{"formula": "initially unpassivated, dimerized silicon (100) in the buckled p(2×2) structure, after adsorbing 13.5 bromine atoms per nm²", "case": "1.18 nm² surface cell", "xc": "rev-vdW-DF2//r2SCAN+rVV10", "remark": "a rebuilt layer, which a real surface needn't reach; r2SCAN+rVV10 missed its lab check on level shifts", "shift of the vacuum level from the unmodified surface (against the potential deep in the slab) [eV]": 0.57}
{"formula": "gaseous SnH3(NHMe)⁻", "case": "doublet, anion of: trihydrido(methylamido)tin", "xc": "ωB97X-D3(BJ)", "remark": "the ion is at best metastable", "shortest Sn-H distance (center to ligand) [Å]": 1.755, "longest Sn-H distance (center to ligand) [Å]": 1.860, "Sn-N distance [Å]": 2.232, "smallest H-Sn-H angle [degrees]": 95, "largest H-Sn-H angle [degrees]": 104, "smallest H-Sn-N angle [degrees]": 91}
{"formula": "Ge (Fd-3m) substitutionally doped with 1.4×10²¹ cm⁻³ Te (3.12 at.%)", "case": "neutral dopants on a regular lattice, r2SCAN cell of the dopant-free crystal, SOC off, L valley used for the CBM", "xc": "HSE06 on r2SCAN geometries", "remark": "this method missed its lab check; the band edge that is followed isn't the host's outermost in this method", "computed change in the band gap (undoped host with as many electrons in jellium) [eV]": -0.057}
{"formula": "the reaction IrCl(CO)3* + AlH2* → Ir(CO)3* + AlH2Cl* on Ir(111)", "xc": "r2SCAN+rVV10//rev-vdW-DF2", "remark": "this method puts whole depositions too far uphill; a bond is so stretched that an adsorbate may be little more than its pieces", "reaction energy (each species adsorbed separately) [eV]": -1.28}
{"formula": "amorphous InGaZnO4", "case": "O atom (bonded to 3 In and 1 Ga; 2.97 Å from the defect) at an O vacancy (charge 0; the missing O was bonded to 3 In and 1 Zn; nearest metals In at 1.3 Å, In at 2.1 Å, Zn at 2.2 Å, In at 2.9 Å and Ga at 3.0 Å)", "xc": "r2SCAN", "remark": "such values missed their lab check; a learned potential made the glass", "quadrupole coupling C_Q of ¹⁷O [MHz]": 3.21, "field-gradient asymmetry η": 0.84}
{"formula": "clean alpha-phase Al2O3(0001) substrate after C2H6 adsorption", "case": "intact molecule, surface coverage 0.73 nm^-2", "xc": "r2SCAN+rVV10", "deformation energy of the surface [eV]": 0.11, "deformation energy of the adsorbate [eV]": 0.05, "interaction energy of the deformed adsorbate and surface [eV]": -0.68, "nonlocal dispersion term of the adsorption energy [eV]": -0.18}
{"formula": "clean (0001) surface of ruthenium", "case": "loss peak (mostly the symmetric C-H stretch of CH3 bonded to C) in the infrared difference spectrum (after less before, reacting groups only, field normal to the surface, 20 cm-1 line width) of the step Et* + H* → C2H6 (earlier: C2H6 dissociates at a bond to H), cell area 1.0 nm²", "xc": "r2SCAN+rVV10", "remark": "such values missed their lab check in r2SCAN+rVV10; the product may have lower forms", "harmonic wavenumber [cm-1]": 2998}
{"formula": "compacted amorphous SiO2", "case": "one NO molecule, lowest-energy solute site in one amorphous cell, centred 2.82 Å from the nearest atom of the solute-free host, minimum solute–host separation r(N–O) = 2.65 Å", "xc": "r2SCAN+rVV10", "remark": "not checked against measurements; the glass is a bond-switching model; the search can miss sites where the gas takes an electron or reacts", "solution energy (from the free gas, negative if bound) [eV]": -0.19, "zero-point correction to the solution energy [eV]": 0.04}
{"formula": "initially unpassivated molybdenum (100) surface with chlorine adsorbed to an areal density of 7.6 atoms/nm²", "case": "removal of one surface atom as MoCl4(g), 0.79 nm² surface cell", "xc": "RPBE//r2SCAN+rVV10", "remark": "not checked against measurements; an upper bound; r2SCAN+rVV10's magnetism here may be an artefact", "removal energy (at the easiest site found, with any ligands taken from the surface) [eV]": 5.75}
{"formula": "bare tetragonal SrTiO3(001), TiO2-ended", "case": "etch step *Ti + *OH + HCl(g) → *Ti-Cl + H2O(g) (HCl turning OH into H2O, with its Cl going to Ti; once the site has reacted with 1 HCl), 1.21 nm² cell", "xc": "HSE06-D3(BJ)//r2SCAN+rVV10", "remark": "not checked against measurements; a barrierless path may exist; a better way to the gas may need less; the barrier may be largely the molecule's release from another site", "overall barrier (largest rise from any state to a later one, desorption included) [eV]": 1.23}
{"formula": "amorphous 5:1:3 indium-gallium-zinc oxide", "case": "O atom (of those within 4 Å) whose 1s level changes most at an O vacancy (charge 0)", "xc": "r2SCAN with half a core hole", "remark": "such values missed their lab check; a learned potential made the glass; some sites may ionize in a larger cell; some sites aren't minima in HSE06", "onset of the O K-edge absorption (where the cross-section reaches 0.25 Mb, with 1 eV broadening, calibrated to ZnO's measured peak, mean over 15 sites) [eV]": 531.47, "onset of the O K-edge absorption (where the cross-section reaches 0.25 Mb, with 1 eV broadening, calibrated to ZnO's measured peak, lowest of 15 sites) [eV]": 530.89, "onset of the O K-edge absorption (where the cross-section reaches 0.25 Mb, with 1 eV broadening, calibrated to ZnO's measured peak, highest of 15 sites) [eV]": 532.43, "scatter (1σ) of the onset of the O K-edge absorption (over 15 sites) [eV]": 0.46, "centroid of the O K-edge absorption (over 528 to 548 eV, with 1 eV broadening, calibrated to ZnO's measured peak, mean over 15 sites) [eV]": 538.60, "centroid of the O K-edge absorption (over 528 to 548 eV, with 1 eV broadening, calibrated to ZnO's measured peak, lowest of 15 sites) [eV]": 538.06}
{"formula": "bond scission of adsorbed AlF3 that gives AlF2* and F* on rhodium (211)", "xc": "harmonic transition-state theory on rev-vdW-DF2", "remark": "this method missed its lab check on barriers", "log10 of the forward rate constant in s⁻¹ (200 °C)": 5.5, "log10 of the forward rate constant in s⁻¹ (300 °C)": 6.8, "log10 of the forward rate constant in s⁻¹ (400 °C)": 7.7, "log10 of the backward rate constant in s⁻¹ (300 °C, per site at unit coverages)": 10.8, "log10 of the reaction probability per collision from the gas (300 °C)": 0.0}
{"formula": "diamond (C)", "case": "fluorine at a substitutional site (F(C)), charge +2, spin 1/2, about C3v symmetry, nucleus: C with 4 C at 1.53 to 1.57 Å, 2.31 Å from the atom with the most spin, mean of 3 alike", "xc": "r2SCAN on HSE06 geometries", "net spin on the atom (in its Voronoi cell) [electrons]": 0.012}
{"formula": "polar orthorhombic (Pca21) Hf0.5Zr0.5O2 with Al on 6.25% of the cation sites and compensating vacancies on 1.56% of the O sites", "case": "stress-free cell, one SQS of composition Hf15Zr15Al2O63, uniform +P to -P reversal, polar ↔ spacer layers", "xc": "PBEsol", "remark": "not checked against measurements", "switching barrier [meV per formula unit]": 42.8, "energy of the reversed state relative to the start, with the dopants left in place [meV per formula unit]": 23.5, "spontaneous polarization (half the charge switched along c) [μC/cm²]": 44.6}
{"formula": "the gas-phase silylation WF6 + SiH2Cl2 → W(SiHCl2)F5 + HF", "xc": "PW6B95-D3(BJ)//ωB97X-D3(BJ)", "remark": "not checked against measurements", "activation enthalpy at 298 K (from separated reactants, singlet path) [kJ/mol]": 202.6}
{"formula": "CF2 adsorption complex on OH-covered amorphous HfO2, with 6.7 OH groups/nm²", "case": "intact molecule, surface coverage 0.84 nm^-2", "xc": "r2SCAN+rVV10", "remark": "partly dissociated, with a bond stretched by over 18%; one small patch, and a learned potential made the glass; at best metastable, as a reacted form is lower in r2SCAN+rVV10; a bond of the surface opens", "deformation energy of the surface [eV]": 1.70, "deformation energy of the adsorbate [eV]": 0.74, "interaction energy of the deformed adsorbate and surface [eV]": -4.20, "nonlocal dispersion term of the adsorption energy [eV]": -0.24, "zero-point energy change on adsorption [eV]": 0.10, "highest harmonic wavenumber of the adsorbate [cm-1]": 1186}
{"formula": "N_O defect in a-In-Ga-O (In/Ga = 1/2)", "case": "charge -1, as a nitride ion, with N bonded to Ga at 1.87 Å, Ga at 1.93 Å, In at 2.11 Å, In at 2.19 Å", "xc": "r2SCAN", "remark": "a learned potential made the glass", "highest harmonic wavenumber of the defect's atoms, with the host held [cm-1]": 713, "Bader charge of that N [e]": -1.59}
{"formula": "bare RuAl(110)", "case": "C atom (in C11H22HfN3; bonded to H and 2 C) of reacted HfCp(NMe2)3 (split into C11H22HfN3 (on Al and Ru) and H (on Ru)), coverage 1.00 per nm²", "xc": "RPBE ΔSCF on r2SCAN+rVV10 geometries", "remark": "not checked against measurements; other products may be lower", "core-level C 1s binding-energy shift (relative to C bonded to H, 2 C and Hf in gaseous HfCp(NMe2)3, after adding the adsorbate-free surface's work function) [eV]": -1.46}
{"formula": "4H-SiC", "sg": "P63mc", "case": "N on C's site, in its lowest form at each charge", "xc": "r2SCAN", "remark": "not checked against measurements", "lowest principal value of the elastic dipole (positive if it expands the crystal) (charge +1, Fermi level at the valence band top) [eV]": -7.1, "middle principal value of the elastic dipole (positive if it expands the crystal) (charge +1, Fermi level at the valence band top) [eV]": -2.2, "highest principal value of the elastic dipole (positive if it expands the crystal) (charge +1, Fermi level at the valence band top) [eV]": -2.2}
{"formula": "gaseous NbCl5(AsH3)", "case": "name: (arsine)pentachloroniobium", "xc": "B2GP-PLYP-D3(BJ)//ωB97X-D3(BJ)", "remark": "not checked against measurements; DFT may falsely share the charge between the ion's pieces", "adiabatic ionization energy (the cation is in loosely held pieces) [eV]": 9.24}
{"formula": "ZnF2(110)", "case": "reaction Zn* + 2 F* + Hacac(g) → Zn vacancy + ZnF(acac)(g) + HF(g) at a top Zn atom (originally bonded to 5 F), 1.65 nm² cell", "xc": "r2SCAN+rVV10", "remark": "this method missed its lab check on which materials etch", "overall reaction energy per atom removed [eV]": 3.48}
{"formula": "aqueous cleavage of the Si-Si bond of Si(OH)-Si across the dimer of a nine-atom cage cut from Si(100) and capped with H (a cluster model of silicon) by HF", "case": "associative pathway, 3 additional explicit waters, etchant concentration 1 mol/L", "xc": "ωB97M-V/SMD//B3LYP-D4", "remark": "this method missed its lab check", "electronic energy of the product complex relative to the separated reactants [kJ/mol]": -134.4}
{"formula": "gas-phase reaction Zr(OH)2 → Zr(OH) + OH", "xc": "PBE0-D3(BJ)", "remark": "a ground state's spin is unsure", "Zr-O distance to the leaving ligand in the reactant [Å]": 1.912, "total Wiberg-Mayer bond order to the leaving ligand": 1.08, "relaxed force constant of the bond that breaks [N/m]": 353, "Bader charge on the leaving ligand in the reactant [e]": -0.70, "electronic dissociation energy to unrelaxed fragments [kJ/mol]": 541}
{"formula": "near-interface Si dangling bond with three C back-bonds at SiO2/4H-SiC(11-20)", "case": "0.8 Å into the 4H-SiC from interface 2, total charge +1, reaction: Si-H + H in a bond of the channel → bare Si + H2", "xc": "HISS", "remark": "one path at one site in one model; an end point may not be fully relaxed; the path dips below its start; the same calculation in HSE06 missed its lab check", "reaction energy (final less initial state) [eV]": -0.29}
{"formula": "Cu", "sg": "Fm-3m", "case": "suspended (110)-oriented film, 0.76 nm in thickness,, 6 atomic layers thick, top surface covered by an ordered hydrogen overlayer at 5.5 atoms nm⁻²", "xc": "r2SCAN", "remark": "not checked against measurements", "adsorption energy per H atom (against ½ H2, negative if bound, without zero-point energy) [eV]": -0.29}
{"formula": "gaseous Si(OEt)2", "case": "name: diethoxosilicon", "xc": "binary-encounter-Bethe (BEB) theory on Hartree-Fock orbitals with an ωB97M-V threshold", "remark": "not checked against measurements", "total electron-impact ionization cross section at 10 eV [Å²]": 0.190, "total electron-impact ionization cross section at 12 eV [Å²]": 0.608, "total electron-impact ionization cross section at 15 eV [Å²]": 1.81, "total electron-impact ionization cross section at 20 eV [Å²]": 5.07, "total electron-impact ionization cross section at 30 eV [Å²]": 10.3, "total electron-impact ionization cross section at 50 eV [Å²]": 15.0}
{"formula": "indium gallium oxide (amorphous, 2 In per 1 Ga)", "case": "In atom (bonded to 5 O; to 4 O without the defect; 3.71 Å from the defect) at an O vacancy holding one H (charge -1; as H on metal; the missing O was bonded to 2 In and 1 Ga; nearest metals In at 1.4 Å, In at 1.9 Å, Ga at 2.2 Å, In at 3.4 Å and In at 3.4 Å)", "xc": "r2SCAN", "remark": "such values missed their lab check, which had only other elements; a learned potential made the glass; metals trap two of the electrons, and in HSE06 such forms are almost never as stable as charge +1", "quadrupole coupling C_Q of ¹¹⁵In [MHz]": 226, "field-gradient asymmetry η": 0.56}
{"formula": "Pca2_1 HfO2:V with 12.5% V and 3.12% charge-compensating vacancies, both on the cation sublattice", "case": "zero external stress, single Hf27V4O64 SQS cell, concerted ferroelectric switching by O migration across the cation layers via Pbcm", "xc": "r2SCAN+rVV10", "mean travel of the anions relative to the cations [Å]": 0.810, "effective charge of an anion over its travel [e]": -2.06}
{"formula": "La3Te4", "sg": "I-43d", "case": "r2SCAN structure", "xc": "r2SCAN + spin-orbit coupling", "remark": "without dispersion, so weakly bound layers or chains may lie too far apart", "mean Fermi velocity [×10⁵ m/s]": 2.39}
{"formula": "an O vacancy holding one H in amorphous In-Ga-Zn oxide (In:Ga:Zn = 1:4:1)", "case": "mean over 3 sites with 2 Ga + 1 Zn around the site", "xc": "HSE06", "remark": "a learned potential made the glass; not checked against measurements; the RPA puts such levels lower in energy; some of its traps are shallow in r2SCAN, and may ionise in a larger cell", "transition level below conduction band (+1/-1) [eV]": -0.40}
{"formula": "beta-Si3N4", "case": "silicon-site aluminum (Al(Si)), charge 0, spin 1/2, about Cs symmetry, nucleus: Si with 4 N at 1.73 to 1.74 Å, 3.36 Å from the atom with the most spin, mean of 4 alike", "xc": "HSE06", "remark": "the isotropic part lacks core polarization", "principal ²⁹Si hyperfine value (smallest in size) [MHz]": 3.90, "principal ²⁹Si hyperfine value (middle in size) [MHz]": 5.27, "principal ²⁹Si hyperfine value (largest in size) [MHz]": 5.44}
{"formula": "2,2,6,6-tetramethyl-3,5-heptanedione (enol) adsorbed on hydroxylated monoclinic ZrO2(-111), with 4.5 bridging OH per nm²", "case": "coverage 0.56 per nm², reacted: split into C11H19O2 (on Zr) and H (on O), 1 O-H bond opened", "xc": "HSE06-D3//r2SCAN+rVV10", "remark": "not checked against measurements; other products may be lower", "reactive adsorption energy from the gas (negative if exothermic) [eV]": -2.09}